## CrNi2Ga (P4/mmm, no. 123)
LDA results
magnetocrystalline anisotropy per volume (positive for an easy axis): -0.887 MJ/m³
orbital moment of the most magnetic element: 0.003 μB
Poisson's ratio (Hill average): 0.327
longitudinal speed of sound in a polycrystal: 5.914 km/s
transverse speed of sound in a polycrystal: 3.002 km/s
elastic Debye temperature: 445.9 K

## RbCrSe2O8 (P-3, no. 147), ferromagnetic alignment
HSE06 results
largest spin moment on one atom: 2.838 μB

## C10H6Ga2F4N4 (C2/m), -1.5% uniaxial strain along [001]
r2SCAN+rVV10 results
remark: doubtful
mean electron mass: 3.30 electron masses

## Ta3W2Mo3 (Imm2, no. 44), biaxially strained by +0.5% in the (010) plane
PBEsol results
volume: 16.3 Å³ per atom